zinc-blende ZnS [F-43m, #216], substitutional Ag impurity at the Zn site by HSE06 hybrid DFT => d_min(Ag–S), q = +1 2.42 angstrom, displacement of Ag from the lattice site in charge state +1 0.04 angstrom, d_min(Ag–S), q = 0 2.44 angstrom, displacement of Ag from the lattice site in charge state 0 0.02 angstrom, d_min(Ag–S), q = -1 2.44 angstrom, displacement of Ag from the lattice site in charge state -1 0.07 angstrom